Calculated properties

[r²SCAN+rVV10] C49 ZrSi2 (001)/monoclinic Ta2O5 (100) junction (remark: this method failed a lab check: work of separation): work of separation = 1.02 J/m^2
[r²SCAN+rVV10] tetragonal Zr3GeO8 (001)/rhombohedral Sb2Te2Se (0001) junction: work of separation = 0.325 J/m^2, shortest distance across the interface = 3.29 angstrom
[r²SCAN+rVV10 with HSE06 band edges] Fm-3m Ag(111) on R-3m NaLuS2(0001) (remark: this method failed a lab check: a barrier's change between two metals on one substrate): Schottky barrier Φ_n = 2.65 eV, Schottky barrier Φ_p = 0.598 eV
[r²SCAN+rVV10 with HSE06 band edges] cubic ZnAl2O4 (111) grown on hexagonal Al5C3N (0001): valence band lineup (ZnAl2O4 measured from Al5C3N) = -1.86 eV, conduction band lineup (ZnAl2O4 measured from Al5C3N) = 1.88 eV
[r2SCAN meta-GGA] Hf2Te (P63/mmc, No. 194): cell volume per atom = 23.5 A^3/atom
[r²SCAN+rVV10] orthorhombic Y3TaO7 (100)/cubic NaBr (110) junction: work of separation = 0.900 J/m^2, shortest distance across the interface = 2.18 angstrom, dipole-induced potential shift at the interface = -1.71 eV
[r²SCAN+rVV10] Pm-3m NdZn(111) on P-3m1 CaMg2As2(0001): shortest distance across the interface = 2.62 angstrom, dipole-induced potential shift at the interface = -0.337 eV
[r²SCAN with HSE06 band edges] Yb3Ge5/InP (110) metal-semiconductor junction (remark: this method failed a lab check: a barrier's change between two contacts on one III–V crystal; this method failed a lab check: a barrier's change between two nitrides or other such compounds on Si or Ge): Schottky barrier Φ_n = 0.231 eV, Schottky barrier Φ_p = 1.11 eV